## Tl₃Al₂GaSe₅Te (space group No. 8)
SevenNet-0+D3(BJ) (machine-learned potential) results
heat of formation: -0.42 eV/atom

## TiSnS₄ (space group No. 74)
MACE-MPA-0+D3(BJ) (machine-learned potential) results
heat of formation: -0.93 eV/atom

## ordered Sn₀.₇₅Ge₀.₂₅I₂ (space group No. 166)
LDA results
heat of formation: -0.80 eV/atom

## ZnGeS₃ (space group No. 161)
PET-MAD-S 1.6+D3(BJ) (machine-learned potential) results
heat of formation: -0.46 eV/atom

## MgZnAl₈Hf₂N₁₂ (space group No. 8)
PBE results
remark: doubtful: it includes the strain energy of another functional's geometry
heat of formation: -1.34 eV/atom

## ordered Sn₀.₂₅Ge₀.₁₂₅Si₀.₆₂₅ (space group No. 8)
PBEsol results
heat of formation: 0.11 eV/atom

## FeRuZnGe (space group No. 139)
PBE results
heat of formation: 0.00 eV/atom

## Ge₄Bi₃SbTe₁₀ (space group No. 6)
r²SCAN results
heat of formation: -0.10 eV/atom

## L10 NiFe
PBE results
remark: doubtful: it includes the strain energy of another functional's geometry
heat of formation: -0.05 eV/atom

## alpha-PbO
r²SCAN results
remark: doubtful: it includes the strain energy of another functional's geometry
heat of formation: -1.28 eV/atom
observed: formation enthalpy -219 kJ/mol (litharge (red), 298.15 K)

## NbWTe₄ (space group No. 8)
LDA results
remark: doubtful: it includes the strain energy of another functional's geometry
heat of formation: -0.22 eV/atom

## Sc4InN5 (space group I4/m)
PBE results
heat of formation: -1.44 eV/atom